DFT results

Q: What does r²SCAN+rVV10 give for Bi2VO5 (Ama2)?
A: The density is 8.33 g/cm³, the energy above competing phases is 125 meV/atom and the cohesive energy is 4.83 eV/atom.

Q: What does DFT (r2SCAN) give for CaLaCrTiO6 (Pc)?
A: The density is 5.42 g/cm³, the energy above competing phases is 1 meV/atom and the cohesive energy is 6.44 eV/atom.